Q: What does r²SCAN+rVV10 give for copper gallium iodide (CuGaI4) in I-4?
A: The mean Bader basin volume (Cu) is 16.6 Å³, the mean Bader basin volume (Ga) is 15.6 Å³ and the mean Bader basin volume (I) is 44.8 Å³.